Task: estimate the DFT (r2SCAN) result for the 197Au Mössbauer resonance in Au2BaGaMg [#119].
Answer: gold quadrupole splitting Δ 1.98 mm/s, electric field gradient (EFG) Vzz at gold nuclei 18.6 ×10²¹ V/m² and gold electric field gradient (EFG) asymmetry parameter 0.16

Task: estimate the DFT (r2SCAN) result for the 193Ir Mössbauer resonance in IrLa3Ni3 [#63].
Answer: iridium quadrupole splitting Δ 5.50 mm/s, electric field gradient (EFG) Vzz at iridium nuclei 32.5 ×10²¹ V/m² and iridium electric field gradient (EFG) asymmetry parameter 0.79

Q: What does r2SCAN+rVV10 give for the 193Ir Mössbauer resonance in IrS6Ta2 [#12]?
A: The iridium quadrupole splitting Δ is 1.79 mm/s, the electric field gradient (EFG) Vzz at iridium nuclei is 11.6 ×10²¹ V/m² and the iridium electric field gradient (EFG) asymmetry parameter is 0.05.

Q: What does DFT (r2SCAN) give for the 197Au Mössbauer resonance in AuPt4Sb3Sr2 [#115]?
A: The gold quadrupole splitting Δ is 0.99 mm/s, the electric field gradient (EFG) Vzz at gold nuclei is 9.38 ×10²¹ V/m² and the gold electric field gradient (EFG) asymmetry parameter is 0.00.